Calculated properties

Compound	Symmetry	System	Method	Remark	Result
Co$_2$CuSrF$_8$(0 1 0) surface	Cmmm	d$_{slab}$ = 10.8 Å	PBEsol+U	doubtful: it includes the strain energy of another functional's geometry	specific surface energy 0.39 J/m^2
VZr$_2$NaF$_{11}$	C2/m	point defect O$_\text{F}$ (site 4 of 5), substituted fraction x = 1/22	LDA	doubtful	theoretical largest energy gap near the Fermi level 2.277 eV
InLa$_3$O$_6$	Cmc2$_1$	-	r2SCAN+D3(BJ)-ATM	-	theoretical largest energy gap near the Fermi level 3.364 eV; theoretical energy gap between occupied and unoccupied states 3.364 eV
InZn$_2$LaMg	I$\bar{4}$m2	neutral point defect La$_\text{In}$, 25-atom cell, chemical potentials of the pure elements	rMS-RPBEl	doubtful: it includes the strain energy of another functional's geometry	formation energy E$_f$ 1.91 eV
Ti2Co2Cu	P4/mbm	(101) surface, 10.5 Å film	HISS	-	workfunction 3.67 eV
Ga$_2$In$_2$P$_3$As	P1	neutral point defect Ga$_\text{In}$ (site 1 of 4), 32-atom cell, chemical potentials of the pure elements	HSE06	doubtful: it includes the strain energy of another functional's geometry	formation energy E$_f$ -0.33 eV
Co5Pd3	R3m	(11-20) surface, 6.5 Å film	r2SCAN	-	nearest-neighbor distance averaged over all atoms 2.413 angstrom; slab thickness d between the centres of the outermost atoms 5.548 angstrom; closest atom–atom distance 2.266 angstrom
InScLi$_2$Te$_4$	Fdd2	-	HISS+SOC	doubtful: it includes the strain energy of another functional's geometry	E$_{mix}$ (ref. LiScTe$_2$ and LiInTe$_2$, both Pnnm) 13.86 meV per atom
PbRa$_2$TeO$_6$	Fm$\bar{3}$m	-	r2SCAN+rVV10	-	hole eff. mass (directional harmonic avg.) 0.625 m0
Si$_3$C(0 0 1) surface	Cmcm	d$_{slab}$ = 6.6 Å	PBEsol	-	workfunction 4.87 eV
Ni$_2$Pd$_2$Pt$_4$FeMn$_{11}$	I4mm	-	PET-OMat-S (machine-learned potential)	doubtful: it relaxed to a cell whose proportions differ from the given one's by over 8%	transverse sound velocity v$_t$ of the polycrystalline aggregate 2.061 km s⁻¹; Debye temperature Θ$_D$ from the average sound velocity 286.5 K
stannite HgCu$_2$GeS$_4$(1 0 0) surface	I$\bar{4}$2m	d$_{slab}$ = 8.2 Å	PBEsol	-	specific surface energy 0.74 J/m^2
Al$_2$Fe$_3$Ge	P6$_3$/mmc	-	SevenNet-0 (machine-learned potential)	-	K$_0$ 175 GPa
ZrY$_{14}$La	P4/mmm	neutral point defect Zr$_\text{i}$, cell size N$_{atoms}$ = 32	HSE06	-	density of states within about 0.4 eV of the Fermi energy 1.176 states/eV per atom
HgCd$_5$S$_4$Te$_2$	P1	point defect Se$_\text{S}$ (site 3 of 4), substituted fraction x = 1/16	HSE06	-	energy of substitution -0.08 eV
SnPtMg$_2$	P6$_3$/mmc	-	r2SCAN	-	cell volume per atom 19.5 Å3/atom
Au$_4$Ni$_3$	I4/mmm	point defect Pd$_\text{Au}$ (13-fold site), substituted fraction x = 1/20	r2SCAN	-	density of states within about 0.4 eV of the Fermi energy 0.774 states/eV per atom; spin polarization near the Fermi level -61.56 %; total spin moment m$_s$ of the cell 10.34 μ_B; largest local spin magnetic moment μ$_{spin}$ 0.800 μ_B
Ag$_6$Y$_2$Ca	P6/mmm	-	PBEsol	-	lowest zone-center optical phonon frequency (negative if imaginary) 62.37 cm⁻¹
CuIn2AsTe2	I-4m2	(100) surface, 8.7 Å film	HSE06	-	theoretical lowest direct bandgap 0.828 eV
GaIn$_6$P$_3$As$_4$	R3m	point defect Si$_\text{As}$ (site 4 of 4), substituted fraction x = 1/16	r2SCAN+rVV10	doubtful: the moment doesn't fit the electron count, so bands are partly filled on this k-mesh	total spin moment m$_s$ of the cell 0.556 μ_B; largest local spin magnetic moment μ$_{spin}$ 0.112 μ_B
Zn$_2$SnMgO$_4$	Cm	point defect Au$_\text{Zn}$ (site 2 of 2), substituted fraction x = 1/8	HSE06	doubtful: it includes the strain energy of another functional's geometry	energy of substitution 2.36 eV
Al$_2$InAs$_3$	P1	-	DD-RSH-CAM	-	theoretical largest energy gap near the Fermi level 1.701 eV; theoretical energy gap between occupied and unoccupied states 1.701 eV
ZnCdMg$_2$S$_4$	I$\bar{4}$2m	point defect Hg$_\text{Cd}$, substituted fraction x = 1/5	SG4	-	energy of substitution 0.86 eV
In$_3$PdTi$_2$Zr$_{10}$	Pmm2	well-separated dopants	PBEsol	-	density of states within about 0.4 eV of the Fermi energy 1.081 states/eV per atom; pair interaction energy (negative = attractive) -0.081 eV